Computed values

Sb₂Cr₂O₇ in Fd3̄m, No. 227 by PBE+U -> largest spin moment on one atom 3.790 μB
SbVAs₂Cl₂ in P6̄m2, No. 187 by PBE -> largest spin moment on one atom 0.675 μB
ScBi₂FeO₆ in R3, No. 146, +1% isotropic strain within the (0001) plane by HSE06 -> largest spin moment on one atom 4.202 μB
Na₄CuPdF₈ in P1̄, No. 2 by HSE06 -> largest spin moment on one atom 0.814 μB